Computed values

ordered InP0.6As0.4 (space group C2, #5)
functional: SG4
remark: doubtful: the gap is so narrow that the bands may be inverted
hole eff. mass (directional harmonic avg.): 0.058 m_0

C6H2B2Cl2O4 (space group P-1, #2), under 4 GPa
functional: r²SCAN+D3(BJ)
remark: doubtful
hole eff. mass (directional harmonic avg.): 1.266 m_0

YAlCO (space group R-3m, #166), uniaxial ε_[11-20] = -2.4%, ε⊥ = 0
functional: MS0
hole eff. mass (directional harmonic avg.): 0.441 m_0

SnPt3S8 (space group C2/m, #12), -2.4% equibiaxial strain in (100)
functional: rev-vdW-DF2
remark: doubtful
hole eff. mass (directional harmonic avg.): 0.800 m_0

post-perovskite CaPtO3, applied [100]–[010] shear of +1.5%
functional: TASK
remark: doubtful
hole eff. mass (directional harmonic avg.): 2.153 m_0

Ge6SSe3Te2 (space group P3m1, #156), +3% equibiaxial strain in (0001)
functional: GGA-PBEsol
remark: doubtful: the gap is so narrow that the bands may be inverted
hole eff. mass (directional harmonic avg.): 0.144 m_0

GaAl5P4As2 (space group Cm, #8)
functional: LDA
hole eff. mass (directional harmonic avg.): 0.337 m_0

B6P5As (space group Cm, #8), applied [001]–[010] shear of +1.12%
functional: BEEF-vdW
hole eff. mass (directional harmonic avg.): 0.282 m_0

In2PdHg2Cl8 (space group C2/m, #12)
functional: r²SCAN
hole eff. mass (directional harmonic avg.): 1.109 m_0

Mg2Cd2S2SeTe (space group Amm2, #38)
functional: GGA-PBEsol
hole eff. mass (directional harmonic avg.): 0.386 m_0

NaGaGeO4 (space group I-4, #82)
functional: r²SCAN
hole eff. mass (directional harmonic avg.): 2.662 m_0

MgCoAl4O8 (space group F-43m, #216)
functional: HLE17
hole eff. mass (directional harmonic avg.): 4.067 m_0
largest atomic spin magnetic moment: 2.617 Bohr magnetons

Be3HgS4 (space group P-43m, #215)
functional: GGA-PBEsol
hole eff. mass (directional harmonic avg.): 0.544 m_0
Voigt–Reuss–Hill shear modulus: 39.22 GPa
Young's modulus (Voigt–Reuss–Hill average): 102.1 GPa
C11: 125.0 GPa
C12: 66.13 GPa

HfH2S2 (space group C2/m, #12), constrained to the HfH2Se2 lattice
functional: r²SCAN
remark: doubtful
hole eff. mass (directional harmonic avg.): 0.429 m_0

SrNiF6 (space group R-3, #148)
functional: LDA+U
remark: doubtful
hole eff. mass (directional harmonic avg.): 3.155 m_0

Rb4BeAsP (space group P1, #1)
functional: r²SCAN
remark: doubtful
hole eff. mass (directional harmonic avg.): 1.967 m_0

CBr4 (space group C2/c, #15), under 8 GPa
functional: r²SCAN+D3(BJ)
hole eff. mass (directional harmonic avg.): 1.850 m_0

LuScO3 (space group R3m, #160), constrained to the GaScO3 lattice
functional: r²SCAN
hole eff. mass (directional harmonic avg.): 1.113 m_0

rhombohedral UCdO4
functional: r²SCAN
hole eff. mass (directional harmonic avg.): 1.461 m_0

HfVO4 (space group C2/m, #12), +0.8% equibiaxial strain in (001)
functional: r²SCAN
remark: doubtful
hole eff. mass (directional harmonic avg.): 3.825 m_0

Cs2InH5 (space group P4/mmm, #123)
functional: r²SCAN+D3(BJ)
hole eff. mass (directional harmonic avg.): 0.818 m_0

C2Cl4N3P (space group Cmcm, #63), ε_[001] = -1%, uniaxial
functional: r²SCAN+rVV10
hole eff. mass (directional harmonic avg.): 1.776 m_0
strain energy Es: 0.223 meV per atom
tension-positive uniaxial stress: -0.393 GPa

Mg2PdO4 (space group Cmmm)
functional: r²SCAN
hole eff. mass (directional harmonic avg.): 1.913 m_0

PdSnS2Te (space group C2/m, #12)
functional: OFR2
hole eff. mass (directional harmonic avg.): 0.780 m_0

Hg6TeS3Se2, free-standing 2D crystal
functional: GGA-PBEsol
remark: doubtful: the gap is so narrow that the bands may be inverted
hole eff. mass (directional harmonic avg.): 0.237 m_0

Sr2PI (space group R-3m, #166)
functional: r²SCAN
remark: doubtful
hole eff. mass (directional harmonic avg.): 0.854 m_0

HgZrF6 (space group P-31c, #163)
functional: GLLB-SC
remark: doubtful
hole eff. mass (directional harmonic avg.): 2.812 m_0

PbHfSiO5 (space group C2/c), on the lattice of CaHfSiO5
functional: TASK
hole eff. mass (directional harmonic avg.): 1.101 m_0

AgAlSTe (space group I2_12_12_1, #24)
functional: r²SCAN
hole eff. mass (directional harmonic avg.): 0.510 m_0

TiBr2I2 (space group Cmmm, #65), applied [001]–[100] shear of +5.4%
functional: vdW-DF2
remark: doubtful: the gap is so narrow that the bands may be inverted
hole eff. mass (directional harmonic avg.): 1.650 m_0

YAu2Cu3O6 (space group C2/m, #12)
functional: r²SCAN
remark: doubtful
hole eff. mass (directional harmonic avg.): 3.393 m_0

MgScAlTe4 (space group I-4, #82), ε_[110] = +0.5%, uniaxial
functional: GGA-PBEsol
remark: doubtful
hole eff. mass (directional harmonic avg.): 0.976 m_0